the reaction Mo(C2H5)Cp2Cl* → MoCp2Cl* + C2H5* on Mo(110) | rev-vdW-DF2 (remark: this method puts whole depositions too far uphill) | reaction energy relative to isolated adsorbed species, without coadsorbate interactions: -0.62 eV
Si–C bond cleavage in the SiC or SiCO cluster model Si(OH)3-CH2SiH3 by OH⁻ in aqueous solution, microsolvated by 4 extra waters, 1 mol/L etchant, associative route | ωB97M-V/C-PCM//B3LYP-D4 (remark: this method missed its lab check) | free energy of the pre-reaction complex with respect to the isolated reactants at 25 °C: -15.0 kJ mol⁻¹ | Gibbs free energy of the first transition state (Si-O bond formation and H transfer) relative to the separated reactants at 25 °C: 47.0 kJ mol⁻¹ | free energy of the adduct intermediate relative to the isolated reactants at 25 °C: 27.5 kJ mol⁻¹ | ΔG_TS2 relative to the free reactants (Si-C breaking with H transfer, T = 25 °C): 85.8 kJ mol⁻¹ | G_rel of the product complex (25 °C, reference: infinitely separated reactants): -85.3 kJ mol⁻¹
underdense amorphous InGaZnO4 of density 4.75 g/cm³, Zn atom (neighbours O at 1.84, 1.90 and 1.93 Å; H at 1.74 Å; nearest metal Ga at 2.91 Å; 1.74 Å from the defect) at interstitial H (charge 0; as H on metal; nearest metals Zn at 1.7 Å, In at 2.6 Å, In at 2.8 Å, In at 3.0 Å and Ga at 3.2 Å) | LAK on r²SCAN geometries (remark: a learned potential made the glass; the structure isn't a minimum in HSE06; this form is never the stable one in HSE06) | l = 0 component of the spin population in the atom's PAW augmentation sphere: -0.014 electrons | atomic p spin population (PAW sphere): 0.019 electrons | d spin density integrated over the atom's PAW sphere: 0.082 electrons
unpassivated, adsorbate-free p(2x2) Si(100) with asymmetric surface dimers, reaction AsH3 → AsH2* + H*, in-plane cell area 1.18 nm², pressure of the gas 10 Pa | transition-state theory on HSE06-D3(BJ)//r²SCAN+rVV10 (remark: r2SCAN+rVV10 missed its lab check on sticking probabilities; a by-product's leaving isn't counted; a lower path may exist) | lg(r_net / s⁻¹) per site, competing pathways excluded, T = 150 °C: 4.5 | lg(r_net / s⁻¹) per site, competing pathways excluded, T = 250 °C: 4.4 | lg(r_net / s⁻¹) per site, competing pathways excluded, T = 350 °C: 4.4 | lg(r_net / s⁻¹) per site, competing pathways excluded, T = 450 °C: 4.2
a-Al2O3/a-In3GaZn2O8 interface with a nearby oxygen vacancy, z = 5.4 Å into a-In3GaZn2O8 (z = 0 at interface 1), bonding neighbors: 3 In, 1 Zn, EF = 0 at the a-In3GaZn2O8 VBM, O2 molecules as chemical potential reference | HISS (remark: one site in one model; not converged with the cell's size; not checked against measurements) | E^f (q = 0): 3.85 eV
reaction Ru(EtCp)(dmpd)* + H* → Ru(dmpd)* + EtCpH* on Ru(0001), EtCpH: 1-ethylcyclopentadiene, dmpd: 2,4-dimethylpentadienyl | harmonic transition-state theory on r²SCAN+rVV10//rev-vdW-DF2 (remark: the same calculation in rev-vdW-DF2 missed its lab check on barriers; an adsorbed state has a lower form, perhaps behind a barrier; the path may rise further; only an estimate, as no saddle converged) | log₁₀(k1/s⁻¹), forward step, per site with θ = 1 for each adsorbed reactant, T = 200 °C: 2.4 | log₁₀(k1/s⁻¹), forward step, per site with θ = 1 for each adsorbed reactant, T = 300 °C: 3.9 | log₁₀(k1/s⁻¹), forward step, per site with θ = 1 for each adsorbed reactant, T = 400 °C: 5.0
first intermediate in the aqueous cleavage of the Si-O bond of SiF3-OSO2OH (a cluster model of SiO2 in sulfuric acid) by acid hydrolysis with H3O⁺, 3 further explicit waters, etchant at 1 mol/L, associative path; at this point: adduct | ωB97M-V/SMD//B3LYP-D4 | bond order (Wiberg) of the Si–O linkage to the departing fragment: 0.67 | charge of the central Si in Knizia's intrinsic atomic orbital scheme: 2.06 e | IAO-derived partial atomic charge on the O being displaced: -0.95 e
Si–N scission reaction between F⁻ and a water-solvated silicon nitride cluster (Si(NH2)2F-NH2), microsolvated by 3 extra waters, 1 mol/L etchant, associative route | DLPNO-CCSD(T)/CBS//B3LYP-D4 plus ωB97M-V/SMD solvation (remark: this method missed its lab check) | free energy of the pre-reaction complex with respect to the isolated reactants at 25 °C: 40.3 kJ mol⁻¹ | ΔG‡(TS1) vs. separated reactants (Si–O formation, 25 °C): 72.5 kJ mol⁻¹ | ΔG(INT1, adduct) at 25 °C relative to separated reactants: 58.7 kJ mol⁻¹ | free energy at 25 °C of the second activated complex (2 hydrogen transfers) relative to the sum of the individual reactant free energies: 79.9 kJ mol⁻¹ | ΔG(separated reactants → adduct Int2) at 25 °C: -7.4 kJ mol⁻¹ | relative free energy ΔG of the adduct INT3 at 25 °C with the separated reactants as reference: -1.3 kJ mol⁻¹
Ir(111)-(2×2)-O (θ = 1/4, fcc sites), C atom (in C4H10Al; bonded to 2 H, C and Al) of reacted AlEt3 (split into C4H10Al (on Ir and O) and C2H5 (on O)), coverage 0.98 × 10¹⁴ cm⁻² | PBEsol ΔSCF on r²SCAN+rVV10 geometries (remark: not checked against measurements; other products may be lower) | core-level C 1s binding-energy shift (relative to C bonded to 2 H, C and Al in gaseous AlEt3, after adding the adsorbate-free surface's work function): -0.53 eV
gaseous [WEt5]2 | ωB97M-V//PBE0-D3(BJ) (remark: spin-contaminated; a ground state's spin is unsure) | energy of the triplet above the singlet: 6.2 kJ mol⁻¹
the gas-phase reaction Ca(OEt)2 → CaH(OEt) + MeCHO | transition-state theory on PBE0-D3(BJ) (remark: not checked against measurements; the saddle lies below the separated products) | base-10 logarithm of the high-pressure limiting rate constant (in s⁻¹) at 200 °C: -6.5 | base-10 logarithm of the high-pressure limiting rate constant (in s⁻¹) at 300 °C: -2.0 | base-10 logarithm of the high-pressure limiting rate constant (in s⁻¹) at 400 °C: 1.1
amorphous SiO2 with 4.1 OH per nm², reaction Mo(CO)6 → Mo(CO)5* + CO at a full inhibitor layer of butanoic acid (bound by nPrCOOH + OH* → C4H7O2* + H2O; 3.4 per nm²), less one molecule per cell,, 1.45 nm² cell | optB88-vdW//r²SCAN+rVV10 (remark: not checked against measurements; one patch of a glass that a learned potential made; the slab has a lower form) | saddle-point energy relative to the isolated reactants: 0.31 eV | activation energy from the adsorbed state: 1.20 eV | ETS(inhibited) − ETS(uninhibited), each at its best site: 0.17 eV | ΔE_rxn (separated reactants → adsorbed products): -0.27 eV | energy of the separated products relative to the separated reactants: -0.08 eV
zinc blende AlSb, Ni_i defect, chemical potentials referenced to the elemental phases | rev-vdW-DF2 with HSE06 band edges (remark: a lower state may be missing; not checked against measurements) | formation energy (EF = Eg/2): 1.08 eV | most stable charge state with the Fermi level at midgap: 0.00 e
the reaction SiCl3F* → SiCl3* + F* on Co/Si-terminated CoSi(100) | RPBE//rev-vdW-DF2 (remark: not checked against measurements) | reaction energy relative to isolated adsorbed species, without coadsorbate interactions: -0.64 eV
initially bare amorphous HfO2, after adsorbing 7.5 HF per nm², 1.20 nm² cell | r²SCAN+rVV10 (remark: a rebuilt layer, which a real surface needn't reach; one patch of a glass that a learned potential made) | mean Bader charge of lifted surface O bonded to 2 H from the added atoms, before modification: -1.31 e | ⟨q_Bader⟩ after modification, lifted surface O bonded to 2 added H: -1.24 e | mean bond length before surface treatment for the retained back bonds to hafnium of a lifted surface oxygen atom binding 2 added H: 2.027 angstrom | d_avg of uncleaved oxygen–hafnium back bonds once the surface is modified (lifted surface O carrying 2 added H): 2.275 angstrom
CHClCCl + Cl channel of gas-phase C2HCl3 dissociation, parent molecule: trichloroethylene | r²SCAN-D4//ωB97X-D3(BJ) (remark: not checked against measurements) | ΔE_diss(0 K): 3.66 eV
gaseous formic acid (HCOOH), O atom (bonded to C), one molecule in free space | PBEsol ΔSCF on r²SCAN+rVV10 geometries | oxygen 1s ionisation energy referred to the vacuum level and calibrated against one measured line: 538.96 eV | O 1s chemical shift referenced to the oxygen atom bonded to 2 H in the free H2O molecule: -0.94 eV
4H-SiC(000-1) with single-bilayer steps and hydrogen passivation everywhere but the reaction site, reaction C2H5* → H* + C2H4(g) (β-hydride elimination; the group's β H atom goes to the Si atom that bore the alkyl) at two neighbouring atoms of a step's edge (Si-C2H5 and Si-H), 2.62 nm² surface cell | r²SCAN+rVV10 (remark: not checked against measurements) | E_rxn to fully separated products: 1.23 eV | ΔEr to the adsorbed product state, prior to desorption: 1.08 eV | product desorption energy: 0.15 eV
ion-pair production in the gas phase (e + RhF(OH) → RhF⁺ + OH⁻ + e) | r²SCAN-D4//ωB97X-D3(BJ) (remark: not checked against measurements) | 0 K thermochemical threshold energy: 10.96 eV
dissociation step *Al(CH2CHCH2)(CH3) → *Al(CH3) + *CH2CHCH2 on the (110) facet of IrAl terminated by both Al and Ir | rev-vdW-DF2 (remark: this method puts whole depositions too far uphill) | reaction energy relative to isolated adsorbed species, without coadsorbate interactions: -0.56 eV
an isolated pair of neutral Be and La atoms, lowest electronic state found, relative to the separate atoms | scalar-relativistic r²SCAN (remark: not checked against measurements; r2SCAN's free La atom has a configuration that isn't the lowest in CCSD(T)) | potential energy of interaction with the atoms 2.2 Å apart: -0.521 eV | potential energy of interaction with the atoms 2.4 Å apart: -0.922 eV
gas-phase dissociation BCl(OMe) → B(OMe) + Cl | PBE0-D3(BJ)//ωB97X-D3(BJ) (remark: not checked against measurements) | ΔE_diss(0 K): 3.41 eV
wurtzite GaN co-doped with Mg (16.7% of cation sites) and Ta (8.33% of cation sites), zero external stress, random alloy modelled by one Ga36Mg8Ta4N48 SQS, no domain walls | DFT-LDA (remark: not checked against measurements) | elastic constant C11: 309 GPa | elastic constant C12: 131 GPa | elastic constant C13: 106 GPa | elastic constant C33: 312 GPa | elastic constant C44: 80 GPa
Al (space group Fm-3m), free-standing 0.45 nm diameter [111] nanowire, 7 atoms per repeat, 300 K, current along the wire | PBEsol on rescaled r²SCAN geometries (remark: not checked against measurements) | G_ball: 2.00 G₀ | ballistic conductance per unit area: 0.951 ×10¹⁵ S/m² | (G_bal/A)/(G_bal/A)_bulk: 0.644 | fraction of bulk conductivity at the same constant scattering time: 0.570